First-principles data

compound  system  method  remark  anharmonic wavenumber estimated from a Morse potential [cm-1]
hydroxylated α-Al2O3(0001), with 15.3 bridging OH per nm²  band of the O-H stretch of hydrogen-bonded OH bonded to two Al and Ru (the lower in wavenumber of 2 such; one mode per cell) at the reacting site after the step O-H* + RuCp2 → O-Ru(C5H5)* + CpH, 1.4 nm² cell  r²SCAN+rVV10  such values missed their lab check in r2SCAN+rVV10; the product may have lower forms; rough for a hydrogen-bonded group  3294
amorphous SiO$_2$ slab bearing 4.1 OH per square nanometer of surface  band of the O-H stretch of hydrogen-bonded OH bonded to Si (the higher in wavenumber of 2 such; one mode per cell) at the reacting site before the step O-H* + SiMe3(OMe) → O-SiMe2(OMe)* + CH4, cell area 1.5 nm²  r²SCAN+rVV10  such values missed their lab check in r2SCAN+rVV10; one small patch, and a learned potential made the glass; rough for a hydrogen-bonded group  3395
(0001)-oriented β-Si$_3$N$_4$ with 6.0 NH$_2$ and 6.0 NH surface species per nm²  band of the antisymmetric N-H stretch of weakly hydrogen-bonded NH2 bonded to Si (the higher in wavenumber of 2 such; one mode per cell) at the reacting site after the step N-H* + HfI4 → N-HfI3* + HI, cell area 1.5 nm²  r²SCAN+rVV10  such values missed their lab check in r2SCAN+rVV10; the product may have lower forms; rough for a hydrogen-bonded group  3460
amorphous InGaZnO$_4$ slab bearing 6.9 OH per square nanometer of surface  band of the O-H stretch of hydrogen-bonded OH bonded to two Zn (one mode per cell) at the reacting site after the step O-HfCl3* + H2O → O-HfCl2(OH)* + HCl (earlier: HfCl4 binds at O-H and loses Cl as HCl), cell area 1.2 nm²  r²SCAN+rVV10  such values missed their lab check in r2SCAN+rVV10; one small patch, and a learned potential made the glass; other bonds also changed, which the equation doesn't show; the product may have lower forms; rough for a hydrogen-bonded group  3348